First-principles data

tetragonal AlB₂N₃ (space group I-4m2, #119) (-1.6% biaxial strain in the (001) plane) was studied in MACE-MPA-0+D3(BJ) (machine-learned potential), where its energy relative to the unstrained cell equals 6.007 meV/atom and its mean in-plane stress, positive in tension equals -8.512 GPa. trigonal AlB₂N₂P (space group P3m1, #156) (-2% biaxial strain in the (0001) plane) was studied in LAK, where its energy relative to the unstrained cell equals 12.62 meV/atom and its mean in-plane stress, positive in tension equals -10.50 GPa. rhombohedral GeC (space group R-3m, #166) (+1.2% biaxial strain in the (0001) plane) was studied in GFN1-xTB (tight binding), where its energy relative to the unstrained cell equals 3.805 meV/atom and its mean in-plane stress, positive in tension equals 3.827 GPa. Within LDA, marcasite-type FeSe₂ (+1% uniaxial strain along [001]) is found to have an energy relative to the unstrained cell of 1.038 meV/atom and a uniaxial stress, positive in tension of 2.296 GPa.